{"compound": "a-InZnO (In:Zn = 1:5)", "system": "O atom (neighbours Zn at 1.97 Å (which has 4 O), Zn at 1.98 Å (4 O), Zn at 2.00 Å (3 O), In at 2.14 Å (5 O); 3.66 Å from the defect) at an O vacancy (charge 0; the missing O was bonded to 1 In and 3 Zn; nearest metals Zn at 1.6 Å, Zn at 1.7 Å, In at 2.2 Å, Zn at 2.6 Å and Zn at 3.1 Å)", "method": "r2SCAN with a full core hole", "remark": "such values missed their lab check; a learned potential made the glass", "O K-edge absorption onset shift relative to the same atom without the defect [eV]": 0.07, "O K-edge NEXAFS centroid shift referenced to the same atom without the defect [eV]": 0.34}
{"compound": "reaction Rh(C2H4)2(Cp)* → Rh(C2H4)2* + (Cp)* on Rh(211) precovered with 1.7 (Cp) per nm²", "system": "in-plane cell area 1.78 nm²", "method": "harmonic transition-state theory on optB88-vdW//rev-vdW-DF2", "remark": "the same calculation in rev-vdW-DF2 missed its lab check on clean surfaces' barriers; the layer rearranges into a higher form than its reference, and a lower one may exist; an adsorbate's ring lies on the surface, and has nearly left its metal; an adsorbed state may be short-lived; the saddle has no imaginary mode on a rigid slab; the search may have missed a lower arrangement of the layer; the saddle is mainly another motion than the bond's breaking; may be too fast, as any rise to the separated fragments isn't counted", "log10 of the forward rate constant in s⁻¹ at 200 °C": 11.4, "log10 of the forward rate constant in s⁻¹ at 300 °C": 11.7, "log10 of the forward rate constant in s⁻¹ at 400 °C": 11.9}
{"compound": "β-Si3N4(0001) with 6.0 NH2 and 6.0 NH per nm²", "system": "band of the bend of NH bonded to two Si (mixed with the antisymmetric Si-N stretch of NH bonded to two Si; one mode per cell) at the reacting site after the step N-H* + Hf(OMe)4 → N-Hf(OMe)3* + MeOH, 1.5 nm² cell", "method": "PBEsol", "remark": "such values missed their lab check in r2SCAN+rVV10; the product may have lower forms", "harm. freq. [cm-1]": 1113}
{"compound": "amorphous InGaZnO4 with 6.9 OH/nm²", "system": "band of the O-H stretch of hydrogen-bonded OH bonded to Ga and In (one mode per cell) at the reacting site before the step O-ZrCl3* + H2O → O-ZrCl2(OH)* + HCl (earlier: ZrCl4 binds at O-H and loses Cl as HCl), in-plane cell area of 1.2 nm²", "method": "r2SCAN+rVV10", "remark": "such values missed their lab check in r2SCAN+rVV10; one small patch, and a learned potential made the glass; other bonds also changed, which the equation doesn't show; rough for a hydrogen-bonded group", "Morse-corrected vibrational frequency [cm-1]": 3111}
{"compound": "Ru1 Ti1", "space_group": "#221", "system": "tin diffusion by exchange with a vacancy, Ru-site substitutional–vacancy pair, vacancy also on the Ru site", "method": "RPBE on r2SCAN geometries", "remark": "not checked against measurements; a structure wasn't relaxed in its final electronic state", "solute–vacancy binding energy (positive = attractive) [eV]": 0.10}
{"compound": "amorphous HfO2 on amorphous Al2O3", "system": "O atom (bonded to 1 Al at 1.74 Å and 2 Hf at 2.09 to 2.35 Å; 3.0 Å from the defect's centre; 0.2 Å into the amorphous HfO2 from the interface) at an O vacancy with added H (charge +1; 0.5 Å into the amorphous HfO2 from the interface) in a stack", "method": "HSE06 ΔSCF", "remark": "atoms' shifts narrowly missed their lab check; one small model of the interface; includes a wider rearrangement of the stack; atoms move off their sites", "O 1s CLS vs. the same atom with the defect absent [eV]": -0.44}
{"compound": "Al3 Ru2", "space_group": "#139", "system": "rhodium diffusion by exchange with a vacancy, Ru-site substitutional–vacancy pair, vacancy also on the Ru site", "method": "optB86b-vdW on r2SCAN geometries", "remark": "the same calculation in r2SCAN missed its lab check; an upper bound", "activation energy of diffusion at a fixed vacancy concentration [eV]": 3.03}
{"compound": "C interstitial at the coincidence-lattice interface between C54 TiSi2(001) and N-terminated TiN(111)", "system": "most stable interstitial site, one solute atom per 1.38 nm², matched at 7:19 surface cells, rotated by 4.2°, TiN strained by -3.1% and -3.6%, with a the shortest axis and c the longest", "method": "r2SCAN", "remark": "not checked against measurements; an idealized interface, with no sites tried inside the TiN", "segregation energy from the TiSi2 lattice interior, interstitial reference site (negative = stable segregation) [eV]": -1.89}
{"compound": "antipolar orthorhombic (Pbca) Hf0.5Zr0.5O2 with Sr on 3.12% of the cation sites and compensating vacancies on 1.56% of the O sites", "system": "clamped to the polar phase's (111) plane at -1% biaxial strain, in its own lowest orientation, one quasi-random Zr16Hf15SrO63 cell", "method": "r2SCAN", "remark": "not checked against measurements", "relative energy (polar Pca2_1 film = 0) [meV per formula unit]": -17.1}
{"compound": "parallel bilayer of CdI2-type ZnI2 sliding from AbC AbC to AbC BcA stacking", "system": "site order: bottom to top, uppercase = anion", "method": "r2SCAN+rVV10", "remark": "not checked against measurements; rough, as the fitted sliding curve is poor; the shear stress is rough", "ideal interlayer shear strength for sliding from AbC AbC stacking [MPa]": 213}
{"compound": "gaseous Cr(C6H6)(CO)3", "system": "name: (benzene)tricarbonylchromium", "method": "ωB97M-V without VV10//ωB97X-D3(BJ)", "remark": "not checked against measurements", "rotationally averaged electronic polarisability in the static limit [Å^3]": 20.3}
{"compound": "amorphous In-Zn oxide (In:Zn = 2:1)", "system": "In atom (with a share of the trapped electrons; neighbours O at 2.12, 2.13, 2.16 and 2.47 Å; nearest metal In at 3.07 Å; 1.64 Å from the defect) at an O vacancy (charge 0; the missing O was bonded to 3 In; nearest metals In at 1.6 Å, In at 2.0 Å, In at 2.1 Å, Zn at 3.6 Å and Zn at 3.6 Å)", "method": "LAK on r2SCAN geometries", "remark": "such values missed their lab check, which had only other elements; a learned potential made the glass; the sign means little, as η is near 1", "¹¹⁵In quadrupole coupling C_Q (eQV_zz/h) [MHz]": -110, "asymmetry parameter η of the electric field gradient tensor": 0.89}